crystal	case	method	breaking copper–iodine bond distance [angstrom]	Mayer bond order of the scissile copper–iodine bond	forming Cu–Si bond length [angstrom]	Mayer's bond order for the nascent copper-silicon bond	forming Si–I bond length [angstrom]	Mayer's bond order for the nascent silicon-iodine bond
transition state for the insertion reaction CuI + SiF₂ → Cu(SiF₂I) in the gas phase	along the singlet reaction coordinate	ωB97X-D3(BJ)	2.87	0.26	2.20	0.99	2.56	0.90